Computed values

1. hexagonal Ni2TeY2 (space group #187): SevenNet-0 (machine-learned potential) volume 22.4 Å³ per atom
2. monoclinic ordered Sc0.75Ga0.25N (space group #12), (010)-oriented surface, d_slab = 7.8 Å: optB88-vdW electron affinity 2.85 eV
3. monoclinic C7Hf3Nb3Ti (space group #8), neutral V_C defect (site 4 of 7), simulation box of 42 atoms: HSE06 hybrid DFT density of states within about 0.4 eV of the Fermi level 0.211 states/eV per atom
4. Cu9CoSb2 (space group P-3m1): r2SCAN meta-GGA volume 13.5 Å³ per atom
5. cubic CoMgRuV (space group #216): LAK density of states within about 0.4 eV of the Fermi level 0.382 states/eV per atom
6. trigonal Al2Mg3Pd4 (space group #164), neutral Al_Pd defect (8-fold site), simulation box of 36 atoms: r2SCAN+SOC density of states within about 0.4 eV of the Fermi level 0.307 states/eV per atom
7. tetragonal P2RhRuSr (space group #119), Zr_Sr defect, 1 out of 5: DFT (PBEsol) substitution energy 1.92 eV
8. monoclinic Ge3SiSn3 (space group #8), neutral V_Sn defect (site 5 of 6), pure-element reservoirs, 42-atom supercell: optB88-vdW (remark: doubtful: it includes the strain energy of another functional's geometry) formation energy 0.85 eV
9. PtIn5 (space group Fmmm), Sn substituting for In (site 2 of 3), 1 in 20: DFT (PBEsol) density of states within about 0.4 eV of the Fermi level 0.288 states/eV per atom
10. hexagonal BaGa (space group #194), neutral Ga_Ba defect, simulation box of 24 atoms: DFT (PBEsol) (remark: doubtful) density of states within about 0.4 eV of the Fermi level 0.819 states/eV per atom
11. orthorhombic CuGa2PSSe (space group #20): DFT (PBEsol) hole mass (harmonic mean over directions) 0.194 m_e, shear modulus (Hill average) 38.72 GPa, Young's modulus (Hill average) 100.1 GPa, highest zone-centre vibration of the computed cell 365.4 cm⁻¹, energy of mixing from CuGa2PSe2 and CuGa2PS2 in the I-4m2 structure -0.659 meV/atom, Poisson's ratio (Hill average) 0.293
12. Y3Cu2Ga9 (space group C2/m), neutral Cu vacancy, 28-atom cell: DFT (PBEsol) density of states within about 0.4 eV of the Fermi level 0.355 states/eV per atom
13. rhombohedral Sc2Se3 (scandium sesquiselenide) (space group #166), 2D sheet, layer count 3: HSE06+D3 ionization potential 6.93 eV
14. monoclinic Al4Cu2Ti3 (space group #12), (001)-oriented surface, d_slab = 13.5 Å: r2SCAN+rVV10 surface energy 1.97 J/m²
15. zinc-blende GaN (space group F-43m), Cr substituting for Ga, 12.5% Cr: r2SCAN meta-GGA calculated widest gap near the Fermi level 0.834 eV, calculated gap between filled and empty levels 0.000 eV [experiment: undoped GaN (zincblende, F-43m): band gap = 3.23 eV (direct, modulated photoreflectance)]
16. cubic Fe8Mn3Si5 (space group #221), neutral V_Si defect (site 3 of 3), pure-element reservoirs, 32-atom supercell: r2SCAN+rVV10 (remark: doubtful) formation energy 3.65 eV